DFT results

Crystal	Space group	System	Theory	Remark	Result
stack of pseudomorphic Ge on Si(001)	-	IF2	DFT-HSE06	not checked against measurements	conduction band offset (CBM of Si less that of Ge) -0.28 eV
single substitutional Pt impurity in the surface plane of Rh(111)	-	-	RPBE on rescaled rev-vdW-DF2 geometries	the same calculation in rev-vdW-DF2 missed its lab check on pure metals	formation energy of substitutional Pt on the Rh site (referenced to the elemental solids) -0.42 eV; segregation energy relative to the equivalent site 4.3 Å below the surface (negative if this site is favored) -0.35 eV
interstitial H in the near-interface region of the Al₂O₃/Al₀.₂₅Ga₀.₇₅N(0001) system	-	Ga-face (0001) Al₀.₂₅Ga₀.₇₅N against a-Al₂O₃, interface 1, 3.8 Å into the amorphous side, neighbours 1 O (charge +1) or 2 Al (charge -1)	HISS	one site in one model; shallow levels aren't counted; its depth differs with its charge	thermodynamically stable charge state for EF at the Al₀.₂₅Ga₀.₇₅N valence band maximum 1 e; thermodynamically stable charge state at EF = E_CBM in Al₀.₂₅Ga₀.₇₅N -1 e
first intermediate in the aqueous cleavage of the Si-O bond of Si(OSiH3)2(OCH3)-OSiH3 (a cluster model of SiO2) by HF with H3O⁺	-	3 further explicit waters, etchant at 1 mol/L, its parts already together, associative path; at this point: adduct	B3LYP-D4/C-PCM	-	Si-O bond distance (bond to the leaving group) 1.663 Å; internuclear separation R(Si–F) of the new bond 1.713 Å; angle between the newly formed bond and the leaving-group bond 93 °
amorphous HfO2 between TiN(001) electrodes with 5.2 more O per nm²	-	Ti atom (bonded to 5 N at 2.04 to 2.14 Å and 1 Cl at 2.42 Å; bonded to the added Cl; in the electrode's outer plane) at Cl on O's site (2.3 Å into the amorphous HfO2 from the electrode's outer plane) in a stack	LAK ΔSCF on r2SCAN geometries	atoms' shifts narrowly missed their lab check; one small model of the interface; the stack has a lower, rebuilt form	XPS binding energy of Ti 2p3/2 with respect to the Fermi level, calibrated to a single experimental line 455.47 eV; ΔEB(Ti 2p) relative to the electrode-interior average without the defect 0.54 eV
amorphous mixed oxide of indium, gallium and zinc in the atomic proportions 1:1:2	-	In atom (bonded to 5 O; 2.74 Å from the defect) at interstitial H (charge +1; as a hydroxyl; nearest metals In at 2.5 Å, Zn at 2.5 Å, In at 2.7 Å, In at 2.7 Å and Zn at 2.7 Å)	DFT-r2SCAN	such values missed their lab check, which had only other elements; a learned potential made the glass; the sign means little, as η is near 1	QCC C_Q for In-115 -185 MHz; quadrupolar asymmetry parameter ηQ 0.91
an O vacancy near the interface of amorphous SiO2 on amorphous InGaZnO4	-	0.7 Å into the amorphous InGaZnO4 from interface 2, at a site bonded to 1 In + 1 Si + 1 Zn	DFT-HSE06	one site in one model; one charge is only metastable; the glass itself may hold the carrier; this method missed its lab check	ε(+1/0) − E_VBM, a-InGaZnO₄ 2.96 eV; (+1/0) charge transition level below the CBM of amorphous InGaZnO₄ -0.34 eV; ε(+1/0) − E_VBM, a-SiO₂ 4.12 eV; (+1/0) charge transition level below the CBM of amorphous SiO₂ 3.35 eV
α-cristobalite SiO₂(101) surface with 4.9 single silanol groups per nm²	-	N atom (in C2H7AlN; bonded to 2 H and Al; accepting an H bond from O) of the adsorbed product of the step O-AlEt2* + NH3 → O-AlEt(NH2)* + C2H6 (earlier: AlEt3 monomer binds at O-H and loses Et as C2H6), 0.61 nm⁻² coverage	r2SCAN on r2SCAN+rVV10 geometries	the product may have lower forms	Q_Bader of N (ground state) -1.57 e; Q_Bader of N (final state, incl. core-hole charge) -1.36 e; core-hole-induced increase in the adsorbate's Bader electron count (overestimates CT) 0.14
4H-silicon carbide	-	O–B defect pair (O_C–B_C), 4H polytype, charge 0, spin 1/2, on the hexagonal site of C and the quasi-cubic site of C, about Cs symmetry, nucleus: Si with 4 C at 1.86 to 1.89 Å, 2.9 Å from the atom with the most spin, mean of 2 alike	DFT-HSE06	the isotropic part lacks core polarization	isotropic ²⁹Si hyperfine parameter A_iso -41.2 MHz; A_dip(²⁹Si) (A∥ = A_iso + 2A_dip) -1.99 MHz
clean molybdenum (110) surface	-	reaction [C5H4N]* + Mo(cht)(CO)3 → [C5H4N]Mo(cht)(CO)2* + CO (Mo(cht)(CO)3 = tricarbonyl(cycloheptatriene)molybdenum) at a full inhibitor layer of pyridine (bound by pyridine → C5H4N* + ½ H2; 4.6 per nm²), surface cell area 1.54 nm²	rev-vdW-DF2//r2SCAN+rVV10	not checked against measurements; a higher saddle may lie on the way; from a constrained structure, not a true saddle	transition-state energy relative to the separated reactants 3.96 eV; Ea from the adsorbed state 4.50 eV
bond scission in a free ZrF₂(NH₂) molecule to form ZrF₂ and NH₂	-	-	PBE0-D3(BJ)//ωB97X-D3(BJ)	not checked against measurements; a ground state's spin is unsure	bond dissociation energy at 0 K 4.51 eV
amorphous SiO₂ capped with amorphous Al₂O₃	-	O atom (bonded to 1 Si at 1.60 Å and 1 Al at 1.71 Å with an angle of 119°; 3.6 Å from the defect's centre; 1.1 Å into the amorphous SiO2 from the interface) at interstitial H (charge -1; 1.5 Å into the amorphous Al2O3 from the interface) in a stack	DFT-HSE06	one small model of the interface	q_IAO(O) in the ground state -0.93 e
TiN (100), bare	-	reaction MoCp2H2 → MoH2(C5H5)* + C5H5* (MoCp2H2 = bis(cyclopentadienyl)dihydridomolybdenum), surface cell area 1.16 nm²	RPBE//r2SCAN+rVV10	r2SCAN+rVV10 missed its lab check on barriers; a higher saddle may lie on the way; crowded by its periodic images; the adsorbed molecule has a nearly broken bond	Ea from the adsorbed state 0.03 eV
unimolecular decomposition FeF₂⁻ → F + FeF⁻ in vacuum	-	-	ωB97M-V//ωB97X-D3(BJ)	not checked against measurements	dissociation energy (T = 0 K) 5.77 eV
EtOH adsorbed on Ir(111), with a quarter layer of O in fcc hollows (2×2)	-	undissociated, 0.98 molecules/nm²	r2SCAN+rVV10	-	deformation energy of the surface 0.08 eV; adsorbate deformation energy 0.06 eV; adsorbate-surface interaction energy E_int at the adsorbed geometry -1.29 eV; Ec^nl contribution to E_ads -0.37 eV
reaction Ru(acac)2(CO)2(g) + 4/3 Al(CH3)3(g) → RuAl(s) + 1/3 Al(acac)(CH3)2(g) + 5/3 CH3CCC(CH3)O(g) + 17/6 CO(g) + 5/2 CH4(g) + 5/6 H2O(g)	-	acac: acetylacetonate	ωB97M(2) with measured sublimation enthalpies and rev-vdW-DF2's formation energy of the solid	the same calculation in ωB97M-V missed its lab check	enthalpy of reaction at 298 K 2.42 eV
hexagonal Ru (ruthenium)	P6₃/mmc, hexagonal	under uniaxial strain perpendicular to (0001), in-plane lattice parameters fixed	DFT-r2SCAN	-	stiffness of the softest long-wavelength acoustic mode at a tensile strain of 6% 132.1 GPa
diamond cubic Si	Fd-3m	C on Si's site next to interstitial F, charge 0, spin 1/2, about Cs symmetry, nucleus: Si with 4 Si at 2.35 to 2.39 Å, 5.14 Å from the atom with the most spin	r2SCAN on HSE06 geometries	this charge is never the stable one; probably depends on the cell's size	Voronoi spin population of the atom 0.021 electrons
cubic ScNi	Pm3̄m, cubic	-	DFT-PBEsol	not checked against measurements	electron-phonon coupling strength λ 0.262; transport electron-phonon coupling constant λtr 0.308; ω_log 15.3 meV
underdense amorphous InGaZnO₄ of density 5.24 g/cm³	-	O atom (bonded to 2 In and 2 Zn; 2.57 Å from the defect) at interstitial H (charge -1; as a hydroxyl; nearest metals Ga at 2.4 Å, Zn at 2.5 Å, Ga at 2.6 Å, Zn at 2.6 Å and Zn at 3.0 Å)	LAK on r2SCAN geometries	such values missed their lab check; a learned potential made the glass; metals trap two of the electrons, and in HSE06 such forms are almost never as stable as charge +1; includes a lasting rearrangement of the glass	¹⁷O quadrupolar coupling constant C_Q -2.69 MHz
aqueous-phase scission of the silicon–oxygen bond in Si(OH)₂F-OSi(OH)₃ (a molecular model for SiO₂) by HCl	-	associative route in 1 M pre-associated etchant with 3 extra explicit solvent waters	LC-ωPBE-D3(BJ)/SMD//B3LYP-D4	this method missed its lab check	effective activation Gibbs energy at 25 °C (maximum rise above the lowest preceding minimum, reactants included) 84.1 kJ/mol; log10 of the Eyring rate constant per bond (s⁻¹) at 25 °C and 1 M preassociated etchant -1.9
Cu(111)-supported Rh3 cluster	-	lowest-energy isomer identified, without surface reaction	r2SCAN+rVV10	this method missed its lab check	energy per atom to break the cluster up completely into isolated adatoms on the surface 0.80 eV; energy required to detach a single atom from the cluster onto the bare surface as an isolated adatom 1.29 eV; ΔE per atom relative to bulk metal 1.52 eV; cluster binding energy per atom with respect to atoms in vacuum (> 0 if bound) 4.27 eV
CCHC* → CHC* + C* on Co(0001)	-	-	rev-vdW-DF2	this method missed its lab check; the barrier may be too low, as DFT didn't follow the whole path	Ea from the adsorbed reactant 1.08 eV
reaction Ni(iPr-dad)2(g) + 2 SiH4(g) → NiSi2(s) + 8/3 CH3C(CH2)NH2(g) + 4/3 CH2CNH(g) + 8/3 C2H4(g) + 10/3 H2(g)	-	iPr-dad: 1,4-diisopropyl-1,4-diazabutadiene	optB88-vdW//rev-vdW-DF2	this method missed its lab check, putting depositions too far uphill	ZPE-uncorrected reaction energy (electronic energies only) 3.87 eV; ΔrG at 200 °C, pi = 1 bar for every gas -2.03 eV; ΔrG at 300 °C, pi = 1 bar for every gas -3.16 eV; ΔrG at 400 °C, pi = 1 bar for every gas -4.29 eV